Task: estimate the r²SCAN+D3(BJ)+SOC result for Si substituting for As (site 2 of 3) in CuSn2As3 (space group Cc) (1 in 18) (remark: doubtful: it includes the strain energy of another functional's geometry).
Answer: substitution energy E_sub 0.7 eV

Q: What does HSE06 give for Tl on the Al site (TlAl) (site 2 of 3) in In2GaAl3As6 (space group P1, triclinic) (on 1 of 12 sublattice sites) (remark: doubtful: it includes the strain energy of another functional's geometry)?
A: The substitution energy E_sub is 1.5 eV.